DFT results

Compound	System	Functional	Remark	Mean length of the stretching bonds [Å]	Cartesian force constant between the bond's two atoms (along the bond) [eV/Å²]
dimerized Si(100)-(2×1) slab with one Si–OH and one Si–H bond per dimer (all Si–OH on the same side of the row)	band of the O-H stretch of OH bonded to Si (one mode per cell) at the reacting site after the step O-H* + HfCl4 → O-HfCl3* + HCl, supercell cross-section 1.2 nm²	r²SCAN+rVV10	the product may have lower forms	0.963	49.3